Formula & Symmetry & System & Method & γ_surf [J m-2] \\
\hline
triclinic AsTeS₂ & P1 & (001)-oriented surface & r²SCAN & 0.1 \\
orthorhombic SmNb₂N₄ & Pnma & (101)-oriented surface & r²SCAN & 1.5 \\
hexagonal ZrZn₃ & P6₃/mmc & (213̄0)-oriented surface & r²SCAN & 1.5 \\
RbSH & I4/m & (111) surface & r²SCAN+rVV10 & 0.3 \\
orthorhombic HfZr₂N₄ & Pnma & (302)-oriented surface & r²SCAN & 1.6 \\
orthorhombic MoIr₂ & Pnma & (210)-oriented surface & r²SCAN & 3.2 \\
cubic ordered Mg₀.₂₅Cd₀.₇₅Se & P4̄3m & (210)-oriented surface & r²SCAN+rVV10 & 0.6 \\
monoclinic InSbTe₃ & P2₁/m & (001)-oriented surface & r²SCAN+rVV10 & 0.2 \\
MgZnSn & F-43m & (100) surface & r²SCAN & 0.8 \\
tetragonal Ag₂CuSbTe₄ & I4̄2m & (101)-oriented surface & r²SCAN+rVV10 & 0.3 \\
orthorhombic Sr₂PO₃N & Pnma & (011)-oriented surface & r²SCAN & 1.0 \\
rock-salt lutetium monobismuthide & - & (100)-oriented surface & r²SCAN+rVV10 & 0.7 \\
trigonal MnZrI₆ & P3̄1c & (112̄2)-oriented surface & r²SCAN+rVV10 & 0.2 \\
ε-indium(II) selenide & P6̄m2 & (101̄3)-oriented surface & r²SCAN+rVV10 & 0.6 \\
rhombohedral Ti₂VMo₂ & R3̄m & (112̄0)-oriented surface & r²SCAN & 2.3 \\
orthorhombic ErPdGa₂ & Cmcm & (021)-oriented surface & r²SCAN & 1.5 \\